Within MGGAC, TiVP (space group P-62m) is found to have an electronic DOS in a window of about ±0.2 eV centered on the Fermi energy of 1.224 states/eV per atom.